Computed values

Q: What does GFN1-xTB (tight binding) give for CuAu-ordered Al0.5Ga0.5As (P-4m2, tetragonal)?
A: The energy of mixing from AlAs and GaAs in the F-43m structure is -30.20 meV/atom.

Task: estimate the GGA-PBEsol result for luzonite Al0.25Ga0.75As (P-43m, cubic).
Answer: energy of mixing from AlAs and GaAs in the F-43m structure 2.610 meV/atom

Task: estimate the GFN1-xTB (tight binding) result for ordered Al0.75Ga0.25As (P-43m, cubic).
Answer: energy of mixing from AlAs and GaAs in the F-43m structure -22.56 meV/atom